DFT results

| Formula | Case | Method | Remark | Result |
|---|---|---|---|---|
| gas-phase dissociation GeH2(py)⁺ → GeH2⁺ (as loosely held pieces) + pyridine | py: pyridine | ωB97M-V//ωB97X-D3(BJ) | not checked against measurements | D(0 K) 2.96 eV |
| Ru(0001) surface with a monolayer of hydrogen adsorbed at fcc hollow sites | C atom (in C2H2F3O2; bonded to H, 2 O and C) of reacted CF3COOH (turned into C2H2F3O2 (with H from the slab, on Ru)), adsorption density 0.99 nm⁻² | PBEsol ΔSCF on r2SCAN+rVV10 geometries | its lab check passed, but had no case like this; other products may be lower | C 1s core-electron binding energy (CEBE) from EF on a scale anchored to one measured line 287.92 eV |
| amorphous HfO2 with 6.7 OH/nm² | reaction [C2H5O]* + HfI4 → I* + [C2H5O]HfI3 at a full inhibitor layer of ethanol (bound by EtOH + OH* → C2H5O* + H2O; 5.9 per nm²), cell footprint 1.19 nm² | r2SCAN+rVV10 | not checked against measurements; from a constrained structure, not a true saddle; one patch of a glass that a learned potential made; the products lie above the transition state | TS energy relative to separated reactants -0.35 eV |
| elementary step NH3* + Cl* → NH2* + HCl* on W(110) | - | harmonic transition-state theory on optB88-vdW//rev-vdW-DF2 | the same calculation in rev-vdW-DF2 missed its lab check on barriers; only an estimate, as no saddle converged | log₁₀(k1/s⁻¹), forward step, per site with θ = 1 for each adsorbed reactant, T = 200 °C -4.7; log₁₀(k1/s⁻¹), forward step, per site with θ = 1 for each adsorbed reactant, T = 300 °C -1.7; log₁₀(k1/s⁻¹), forward step, per site with θ = 1 for each adsorbed reactant, T = 400 °C 0.3; log10 of the reverse rate coefficient in s⁻¹ per surface site at 300 °C, for unit coverages of the reacting species 9.6 |